When the band of the Si-H stretch of SiH bonded to three Si (one mode per cell) at the reacting site after the step GeH3* → GeH* + H2(g) (at two bonded surface atoms (Si-GeH3 and Si-H)) on Si(110) with adsorbed H covering the rest of the surface (computational cell 1.3 nm² in area) is calculated with r2SCAN+rVV10 (remark: the product may have lower forms), the harmonic frequency is 2183 1/cm, the Morse-corrected vibrational frequency is 2104 1/cm and the harmonic freq. (deuterated, H → D) is 1570 1/cm.
We ran RPBE at r2SCAN's lattice on a pair made of a carbon atom occupying a silicon lattice site and a native oxygen interstitial (C_Si–O_i) in alpha-quartz SiO2 in P3_221, #154 (charge 0, C1 symmetry, local vibrational mode: the highest of 5, in a phonon gap) (remark: its lab check passed, but had no case like this) and found that its harmonic vibrational frequency is 988 1/cm.